First-principles data

Crystal	Symmetry	Case	Functional	Remark	Result
PtAuAg2	R-3m	+2.4% uniaxial strain along [0001]	r²SCAN	doubtful	energy relative to the unstrained structure 4.043 meV atom⁻¹
YScCu2O4	P-3m1, no. 164	-3.6% (0001) biaxial strain, out-of-plane dimension fixed	SevenNet-l3i5 (machine-learned potential)	-	energy relative to the unstrained structure 26.95 meV atom⁻¹; mean in-plane stress σ_∥ (positive = tensile) -9.002 GPa
Y2Si2O7	Fd-3m, no. 227	[110] axis strained uniaxially by +0.5%	r²SCAN	-	energy relative to the unstrained structure 0.238 meV atom⁻¹; uniaxial stress (tension positive) 1.753 GPa
La4As2SbBi	P2/m	+1.2% uniaxial strain along [100]	PET-OMAD-S (machine-learned potential)	-	energy relative to the unstrained structure 0.566 meV atom⁻¹; uniaxial stress (tension positive) 0.498 GPa
NaHg2GaS4	I-42m, no. 121	ε_biax = +2.25% in the (001) plane	MACE-MPA-0+D3(BJ) (machine-learned potential)	doubtful: it relaxed to a cell whose proportions differ from the given one's by over 8%	energy relative to the unstrained structure 2.043 meV atom⁻¹; mean in-plane stress σ_∥ (positive = tensile) 0.616 GPa
Ag2GeSiTe4	Fmm2	+1% uniaxial strain along [001]	PET-OMat-S (machine-learned potential)	-	energy relative to the unstrained structure 0.185 meV atom⁻¹; uniaxial stress (tension positive) 0.187 GPa
Sb2InSn	P4/mmm, no. 123	-3% (001) biaxial strain, out-of-plane dimension fixed	PBEsol	doubtful	energy relative to the unstrained structure 28.79 meV atom⁻¹
Mo4W5	C2/m, no. 12	ε_biax = -3% in the (001) plane	EAM (force field)	-	energy relative to the unstrained structure 48.33 meV atom⁻¹; mean in-plane stress σ_∥ (positive = tensile) -16.53 GPa
Sc2Te3	Fddd, no. 70	ε_biax = +0.5% in the (100) plane	PBEsol	-	energy relative to the unstrained structure 0.344 meV atom⁻¹; mean in-plane stress σ_∥ (positive = tensile) 0.417 GPa
BiNiO3	R3c, no. 161	+2% uniaxial deformation along [0001], cell otherwise fixed	GAM	-	energy relative to the unstrained structure 1.546 meV atom⁻¹; uniaxial stress (tension positive) 2.425 GPa
InAlSe3	Cmc21, no. 36	ε_biax = +3% in the (010) plane	r2SCAN+D3(BJ)	-	energy relative to the unstrained structure 15.94 meV atom⁻¹; mean in-plane stress σ_∥ (positive = tensile) 3.240 GPa
GeBi6Te10	R-3m, no. 166	ε_biax = -3.6% in the (0001) plane	GFN1-xTB (tight binding)	-	energy relative to the unstrained structure 12.13 meV atom⁻¹; mean in-plane stress σ_∥ (positive = tensile) -1.882 GPa
In2Ga3P4As	Cm, no. 8	[100] axis strained uniaxially by +1%	r²SCAN	-	energy relative to the unstrained structure 0.908 meV atom⁻¹; uniaxial stress (tension positive) 1.329 GPa
BaSrZrTiO6	F-43m, no. 216	+4.5% uniaxial deformation along [001], cell otherwise fixed	r²SCAN	-	energy relative to the unstrained structure 23.22 meV atom⁻¹; uniaxial stress (tension positive) 11.66 GPa
Hf2Sn3S2Se8	P3m1, no. 156	ε_biax = +4.5% in the (0001) plane	r2SCAN+D3(BJ)	-	energy relative to the unstrained structure 41.08 meV atom⁻¹; mean in-plane stress σ_∥ (positive = tensile) 5.447 GPa
Sn2H2Cl4	P21/c	+2% biaxial strain in the (001) plane, other dimensions held	rVV10	-	energy relative to the unstrained structure 1.474 meV atom⁻¹; mean in-plane stress σ_∥ (positive = tensile) 0.448 GPa